compound & space group & system & functional & remark & result & observed \\
\hline
Ga2SeS & - & sheet & r2SCAN meta-GGA & - & CBM effective mass 0.24 mₑ & - \\
Ag3Zn3Ga2 & Pmm2 & - & r2SCAN meta-GGA & - & near-Fermi-level density of states (DOS, window half-width ≈ 0.2 eV) 0.205 states/eV per atom & - \\
In4PAs3 & I-42m & - & GFN1-xTB (tight binding) & - & atomic volume 27.7 Å³ per atom & - \\
Ga5PAs4 & I-4 & biaxially strained by +0.75% in the (001) plane & DFT (PBE) & - & unit-cell parameter a 9.076 Å; c lattice constant 5.662 Å; D_calc 4.837 g/cm3; average nearest-neighbor distance ⟨d_NN⟩ 2.448 Å; shortest As–neighbor distance in the first coordination shell 2.488 Å; longest As bond length in the first coordination shell 2.496 Å & - \\
NbSi5C6 & P3m1 & - & GFN1-xTB (tight binding) & - & B_0 182 GPa & - \\
LiInOTe & Pmm2 & -1.6% biaxial strain in the (001) plane & DFT-LDA & - & near-Fermi-level density of states (DOS, window half-width ≈ 0.2 eV) 0.238 states/eV per atom; Fermi velocity averaged over the Fermi surface 5.026 10⁵ m/s & - \\
Si3Sb4 & P6_3/m & - & PBEsol+D3 & doubtful: it includes the strain energy of another functional's geometry & formation energy from the elements 0.44 eV per atom & - \\
HfTiPb2O6 & P4/mmm & at 8 GPa & r2SCAN meta-GGA & - & reciprocal of the direction-averaged inverse hole effective mass 0.443 mₑ & - \\
SiGe & P-3m1 & uniaxial strain ∥ [0001]: -4.5%, transverse dimensions constant & PET-OMat-S (machine-learned potential) & - & elastic strain energy 23.96 meV/atom; uniaxial stress (+ tensile, − compressive) -7.955 GPa & - \\
La2HgPbSi2 & Imm2 & - & DFT (PBEsol) & - & formation energy from the elements -0.47 eV per atom & - \\
AuMnAs & P4/nmm & - & DFT (PBEsol) & not the ground state; doubtful & near-Fermi-level density of states (DOS, window half-width ≈ 0.2 eV) 0.464 states/eV per atom & - \\
ScGe2SbS5 & P3m1 & - & rVV10 & - & reciprocal of the direction-averaged inverse hole effective mass 1.306 mₑ & - \\
Li3PS4 & I-42m & uniaxially strained by +1% along [110] & RPBE+D3 & doubtful & reciprocal of the direction-averaged inverse hole effective mass 1.272 mₑ & - \\
HfTaSe4 & - & sheet, +1.5% biaxial strain in its plane & DFT (PBE) & without LO-TO splitting & maximum zone-center phonon frequency (no LO-TO splitting) 233 cm⁻¹ & - \\
tetragonal InTlTe2 & - & +3% shear deformation between [100] and [001] & HSE06@PBE & - & calculated minimum direct band gap 1.138 eV & - \\
In2NSb & Cm & -3.6% uniaxial strain along [100], other dimensions held & DFT-LDA & - & calculated energy gap 0.00 eV & - \\
Co7Ru & Cmm2 & - & LAK & doubtful: it includes the strain energy of another functional's geometry & formation energy from the elements 0.07 eV per atom & - \\
AlB3N4 & P-6m2 & - & HSE06 hybrid DFT & - & calculated minimum direct band gap 3.840 eV & - \\
rutile SnO2 & P4_2/mnm & - & PW91 & - & calculated energy gap 0.73 eV & band gap = 3.62 eV (rutile, 298 K) \\
In3PSb2 & I-4m2 & - & DFT-LDA & - & formation energy from the elements -0.09 eV per atom & - \\
Mn5Na7O12 & C2 & - & PBE+U & - & maximum spin magnetic moment on a single atom 4.010 μB & - \\
LiCl & F-43m & - & r2SCAN+D3(BJ) & - & total energy with respect to the I4/mmm structure -57.41 meV/atom & - \\
Zr3C & P6_322 & - & AM05 & - & calculated energy gap 0.00 eV & - \\
AgLuSSe & I4_1md & - & r2SCAN meta-GGA & - & unit-cell parameter a 5.458 Å; c lattice constant 11.99 Å; D_calc 7.326 g/cm3; average nearest-neighbor distance ⟨d_NN⟩ 2.700 Å & - \\